Ta (Im-3m), randomly placed Ru atoms on Ta sites, 3.0 per 100 lattice sites by LDA on PBEsol geometries => density of states at the Fermi level 1.1 states/(eV atom)